{"formula": "LaCo8Si5", "sg": "I4/mcm", "xc": "r²SCAN, from the Fermi surface", "mean plasma frequency [eV]": 2.16}
{"formula": "ZrMnRh2", "sg": "P4/mmm", "xc": "r²SCAN, from the Fermi surface", "mean plasma frequency [eV]": 4.24}
{"formula": "Zr5Co4Ni", "sg": "P4/mmm", "xc": "r²SCAN, from the Fermi surface", "mean plasma frequency [eV]": 3.93}
{"formula": "beta1-NiZn", "sg": "P4/mmm", "xc": "r²SCAN, from the Fermi surface", "mean plasma frequency [eV]": 6.48}
{"formula": "Gd2PdAl6Si4", "sg": "R-3m", "xc": "r²SCAN, from the Fermi surface", "mean plasma frequency [eV]": 3.76}
{"formula": "gamma-TiAl", "sg": "P4/mmm", "xc": "r²SCAN, from the Fermi surface", "mean plasma frequency [eV]": 4.24}
{"formula": "Rh5Ge3", "sg": "Pbam", "xc": "r²SCAN, from the Fermi surface", "mean plasma frequency [eV]": 2.52}
{"formula": "Ca5Ni17Ge8", "sg": "Amm2", "xc": "r²SCAN, from the Fermi surface", "mean plasma frequency [eV]": 2.44}
{"formula": "TiRh7", "sg": "Fm-3m", "xc": "r²SCAN, from the Fermi surface", "mean plasma frequency [eV]": 6.86}
{"formula": "Fe2Co3Ga", "sg": "P-3m1", "xc": "r²SCAN, from the Fermi surface", "mean plasma frequency [eV]": 5.38}
{"formula": "LaRh3Si2", "sg": "Imma", "xc": "r²SCAN, from the Fermi surface", "mean plasma frequency [eV]": 2.64}
{"formula": "Mn2Fe3Al4", "sg": "P-3m1", "xc": "r²SCAN, from the Fermi surface", "mean plasma frequency [eV]": 5.17}
{"formula": "ZrMn4Al8", "sg": "I4/mmm", "xc": "r²SCAN, from the Fermi surface", "mean plasma frequency [eV]": 3.39}
{"formula": "NbCoSi", "sg": "Pnma", "xc": "r²SCAN, from the Fermi surface", "mean plasma frequency [eV]": 1.60}
{"formula": "B2 ScCu", "sg": "Pm-3m", "xc": "r²SCAN, from the Fermi surface", "mean plasma frequency [eV]": 5.60}
{"formula": "AgAl5", "sg": "P-3m1", "xc": "r²SCAN, from the Fermi surface", "mean plasma frequency [eV]": 8.63}
{"formula": "ReMnIr6", "sg": "P4/mmm", "xc": "r²SCAN, from the Fermi surface", "mean plasma frequency [eV]": 5.11}
{"formula": "Hf2Ta2Al3", "sg": "P6/mmm", "xc": "r²SCAN, from the Fermi surface", "mean plasma frequency [eV]": 3.29}
{"formula": "C15 CaIr2", "sg": "Fd-3m", "xc": "r²SCAN, from the Fermi surface", "mean plasma frequency [eV]": 3.76}
{"formula": "Sr2CuAl7", "sg": "P-4m2", "xc": "r²SCAN, from the Fermi surface", "mean plasma frequency [eV]": 4.14}
{"formula": "YCu4Al2", "sg": "I4/mmm", "xc": "r²SCAN, from the Fermi surface", "mean plasma frequency [eV]": 4.86}
{"formula": "FeB-type TiSi", "sg": "Pnma", "xc": "r²SCAN, from the Fermi surface", "mean plasma frequency [eV]": 2.47}
{"formula": "GdAl4", "sg": "Imma", "xc": "r²SCAN, from the Fermi surface", "mean plasma frequency [eV]": 3.33}
{"formula": "Fe2Co2Al7", "sg": "I4/mmm", "xc": "r²SCAN, from the Fermi surface", "mean plasma frequency [eV]": 2.12}
{"formula": "MoNi9Zn2", "sg": "P4/mmm", "xc": "r²SCAN, from the Fermi surface", "mean plasma frequency [eV]": 2.48}
{"formula": "Rh2AlGe2", "sg": "P-3m1", "xc": "r²SCAN, from the Fermi surface", "mean plasma frequency [eV]": 4.61}
{"formula": "AuBe5-type ZrNi5", "sg": "F-43m", "xc": "r²SCAN, from the Fermi surface", "mean plasma frequency [eV]": 2.67}
{"formula": "HfCoAl2", "sg": "Cmcm", "xc": "r²SCAN, from the Fermi surface", "mean plasma frequency [eV]": 3.91}
{"formula": "TiN", "xc": "r²SCAN, from the Fermi surface", "mean plasma frequency [eV]": 7.86, "measured": "plasma energy = 7 eV"}
{"formula": "Co2Ni4Cu", "sg": "R-3m", "xc": "r²SCAN, from the Fermi surface", "mean plasma frequency [eV]": 6.91}
{"formula": "SrCu2Al9", "sg": "I41/amd", "xc": "r²SCAN, from the Fermi surface", "mean plasma frequency [eV]": 4.41}
{"formula": "Ta4W", "sg": "I4/m", "xc": "r²SCAN, from the Fermi surface", "mean plasma frequency [eV]": 6.48}